First-principles data

Zr3Tl [Pm-3n, No. 223], Bi_{Tl} center, 1 in every 8 substituted | DFT-PBE | near-Fermi-level density of states (DOS, window half-width ≈ 0.4 eV) 1.028 states/eV per atom
LiAuF6 [R-3, No. 148] | HSE06@PBE | computed band-gap energy 4.34 eV
Si3Ge2Sn [P3m1], (11-20) surface, 4.0 Å film, hydrogen-capped | DFT-PBEsol | surface energy referenced to the bulk and molecular H2 0.222 J m-2
orthorhombic TiNiSi, (010)-oriented surface, 5.5 Å thick layer | SevenNet-0 (machine-learned potential) | surface formation energy 1.86 J m-2
Pb4TeSSe2 [P4mm], (110) surface, 12.3 Å film | hybrid DFT (HSE06) | E_vac − E_CBM 3.42 eV
Cu2SO4 [Fddd, No. 70], nanosheet, 3-layer-thick film | rVV10 | computed band-gap energy 1.40 eV
GeSb2Se2Te2 [R3m, No. 160], neutral V_{Sb} center (next to 6 Se), 28-atom supercell, referenced to the pure elements | DFT (LDA) (remark: doubtful: it includes the strain energy of another functional's geometry) | energy of formation 1.58 eV
Tl3AsSe2S [Cm], neutral Se vacancy, 28-atom cell | DFT-PBE | average outward relaxation of the first-neighbor shell around the defect 0.003 Å | displacement d_max of the most displaced host atom 0.655 Å
Al [Fm-3m], neutral Al vacancy, 27-atom cell, from the pure elements | DFT-PBEsol (remark: doubtful) | energy of formation 0.72 eV; vs observed: Al (fcc, Fm-3m): vacancy formation energy = 0.67 eV
MgZn2S3 [P3m1, No. 156], neutral S_{i} center, 24-atom supercell, referenced to the pure elements | DFT (LDA) | energy of formation 1.81 eV
ordered Zr0.5Hf0.5TaN [P4mm, No. 99], neutral Ta_{Hf} center, periodic cell with 24 atoms | DFT-PBEsol | near-Fermi-level density of states (DOS, window half-width ≈ 0.4 eV) 0.551 states/eV per atom
CaAl2PbSi [P3m1, No. 156] | PBE+D3(BJ) (remark: doubtful: it includes the strain energy of another functional's geometry) | formation energy -0.12 eV/atom